First-principles data

H-terminated Si(100)-(2×1) (one H per dimer atom) after addition of 1.7 HCl per nm², recoil ejection of Cl from the surface, topmost Cl, bonded to 1 surface Si atom, initial velocity along the outward normal, 1.18 nm² supercell, T = 0 K by r²SCAN molecular dynamics (remark: this method missed its lab check on differences between elements' cohesive energies; from the kinematics of one elastic head-on hit from behind, so not a sputtering threshold) -> minimum He projectile energy E_min for the threshold recoil 13.2 eV, minimum Ne projectile energy E_min for the threshold recoil 5.22 eV, minimum Ar projectile energy E_min for the threshold recoil 4.84 eV, minimum Kr projectile energy E_min for the threshold recoil 5.78 eV, minimum Xe projectile energy E_min for the threshold recoil 7.21 eV, threshold incident electron energy Eth for knock-on ejection 72.8 keV
Si₀.₅Ge₀.₅(100)-p(2×2) (clean, buckled dimers), recoil ejection of Ge from the surface, kick along the outward normal to the Ge atom, which has 2 Ge-Ge and 1 Ge-Si bonds to the surface and is outermost, 1.22 nm² cell at 0 K by r²SCAN molecular dynamics (remark: not checked against measurements; from the kinematics of one elastic head-on hit from behind, so not a sputtering threshold) -> minimum He projectile energy E_min for the threshold recoil 37.0 eV, minimum Ne projectile energy E_min for the threshold recoil 10.8 eV, minimum Ar projectile energy E_min for the threshold recoil 8.00 eV, minimum Kr projectile energy E_min for the threshold recoil 7.36 eV, minimum Xe projectile energy E_min for the threshold recoil 7.98 eV, threshold incident electron energy Eth for knock-on ejection 202 keV
clean Cu(111) surface after addition of 4.6 F/nm², recoil ejection of F from the surface, fluorine at the very top of the slab, attached through 3 F–Cu bonds, recoiling perpendicularly outward, 0 K, 0.66 nm² cell by r²SCAN molecular dynamics (remark: this method missed its lab check on differences between elements' cohesive energies; the fragment may still share charge with the slab where its flight was stopped; from the kinematics of one elastic head-on hit from behind, so not a sputtering threshold) -> minimum He projectile energy E_min for the threshold recoil 7.23 eV, minimum Ne projectile energy E_min for the threshold recoil 4.16 eV, minimum Ar projectile energy E_min for the threshold recoil 4.76 eV, minimum Kr projectile energy E_min for the threshold recoil 6.90 eV, minimum Xe projectile energy E_min for the threshold recoil 9.41 eV, threshold incident electron energy Eth for knock-on ejection 34.8 keV
clean TiN(100) surface after addition of 1.4 O/nm², recoil ejection of O from the surface, topmost O, bonded to 1 surface Ti atom, initial velocity along the outward normal, 0.71 nm² supercell, T = 0 K by r²SCAN molecular dynamics (remark: not checked against measurements; from the kinematics of one elastic head-on hit from behind, so not a sputtering threshold) -> minimum He projectile energy E_min for the threshold recoil 12.7 eV, minimum Ne projectile energy E_min for the threshold recoil 8.24 eV, minimum Ar projectile energy E_min for the threshold recoil 9.95 eV, minimum Kr projectile energy E_min for the threshold recoil 15.1 eV, minimum Xe projectile energy E_min for the threshold recoil 21.0 eV, threshold incident electron energy Eth for knock-on ejection 56.2 keV